Formula & Symmetry & System & Theory & Remark & Result \\
\hline
MgZn4S4Te & R3m & - & DFT-PBEsol & - & atomic volume 22 A^3/atom \\
CdSn3Se4 & P4/mmm & - & DFT-PBEsol & - & atomic volume 25 A^3/atom \\
monoclinic Al1 Ba2 Zn2 & No. 12 & Li-on-Zn substitution ($\mathrm{Li_{Zn}}$) (9-fold site), site fraction 1/12 & DFT-PBEsol & - & unit cell dimension a 11.40 Å; b 4.887 Å; unit-cell edge length c 11.54 Å; ⟨d$_{NN}$⟩ (dopant site, 2-fold coordination) 2.707 Å; relative change in volume per atom 1.548 % \\
monoclinic Cl4 K1 O1 Os1 & No. 12 & atomically thin sheet, 1-layer slab & DFT (r2SCAN) & doubtful: it includes the strain energy of another functional's geometry & E$_{form}$ -1.2 eV/atom \\
cubic perovskite BaNbO3 & Pm-3m & La substituting for Nb, 1 in 7 & PET-OMat-S (machine-learned potential) & - & substitution energy E$_{sub}$ -1.1 eV \\
LuScTa2O8 & P2 & Zr substituting for Ta (site 2 of 2), 1 in 4 & DFT-PBEsol & doubtful: the moment doesn't fit the electron count, so bands are partly filled on this k-mesh & total spin magnetic moment of the cell 0.838 Bohr magnetons; maximum atom-resolved spin moment 0.096 Bohr magnetons \\
cubic Al1 Ti2 W1 & No. 225 & neutral W vacancy defect ($\mathrm{v_{W}}$), 32 atoms per supercell, pure elements as reference & TM & doubtful: it includes the strain energy of another functional's geometry & defect formation energy 1.2 eV \\
monoclinic As2 In4 N1 P1 & No. 6 & Cd-on-In substitution ($\mathrm{Cd_{In}}$) (site 1 of 4), site fraction 1/16 & DFT-PBEsol & - & substitution energy E$_{sub}$ 0.8 eV \\